compound	system	method	remark	(+2/0) charge transition level above the VBM of amorphous Al2O3 [eV]
near-interface oxygen vacancy in a-Al2O3/a-SiO2	3.1 Å from interface 1 in a-SiO2, coordinated by 2 Si	HISS	one site in one model; includes a wider rearrangement of the stack; the same calculation in HSE06 missed its lab check	2.60